compound & symmetry & functional & remark & result \\
\hline
B$_{48}$Hf$_{11}$Mg$_{11}$NaTi & P6/mmm & PBEsol & - & average volume per atom 9.7 Å³/atom \\
MnRhTe$_{4}$ & P2/c & r2SCAN & - & E$_{f}$ -0.35 eV atom⁻¹ \\
S$_{3}$SbTl$_{3}$(11-20) slab & R3m & r2SCAN+rVV10 & - & E$_{surf}$ 0.38 J m-2 \\
Na$_{3}$O$_{4}$Ta & Pnma & r2SCAN+rVV10 & - & average volume per atom 13.1 Å³/atom \\
Rh$_{5}$Ru$_{4}$ & I4/mmm & r2SCAN & - & E$_{f}$ 0.02 eV atom⁻¹ \\
Pt$_{8}$Sn & I4/mmm & r2SCAN & - & E$_{f}$ -0.17 eV atom⁻¹ \\
Mo3N4 & Pm-3m & PBEsol & - & net magnetic moment μ 0.00 Bohr magnetons per atom \\
MgHo$_{2}$GeO$_{6}$(100) slab & Pca2$_{1}$ & HSE06, as a correction to r2SCAN & about 0.4 eV less on a face of like energy; 4f levels left out & EA (HSE06) 2.33 eV; HSE06 ionisation potential (IP) 7.11 eV \\